DFT results

crystal	symmetry	functional	result
monoclinic GaSbO$_{4}$	P2$_{1}$/c, No. 14	r2SCAN	min. optical phonon freq. at Γ (imag. as negative) 131.1 cm^-1; mean clamped-ion dielectric constant 4.074; orientationally averaged refractive index in the long-wavelength limit 2.018
cubic ScIrCoGa	F$\bar{4}$3m, No. 216	PBEsol	density of states within about 0.2 eV of the Fermi energy 0.264 states/eV per atom; mean magnitude of the group velocity on the Fermi surface 3.206 10⁵ m/s; modulus of rigidity (Hill average) 86.40 GPa; Young's modulus (Voigt–Reuss–Hill average) 224.8 GPa; elastic stiffness coefficient c$_{11}$ 280.1 GPa; elastic stiffness coefficient c$_{12}$ 142.3 GPa